First-principles data

Q: What does PET-OMATPES, in a cluster expansion on structures that the potential relaxed and DFT didn't give for Ga₂Fe₅Si in I4/mmm, tetragonal (pair: Ga Si) (remark: or higher)?
A: The temperature of full disorder by a learned potential's cluster expansion is 4000 K.

Q: What does PET-MAD, in a cluster expansion on structures that the potential relaxed and DFT didn't give for LaCu4Al6 in P-6m2 (pair: Al Cu) (remark: or higher)?
A: The temperature of full disorder by a learned potential's cluster expansion is 4000 K.

Task: estimate the PET-OMATPES, in a cluster expansion on structures that the potential relaxed and DFT didn't result for Mn₂WB₄ in Immm, orthorhombic (pair: Mn W) (remark: or higher).
Answer: temperature of full disorder by a learned potential's cluster expansion 4000 K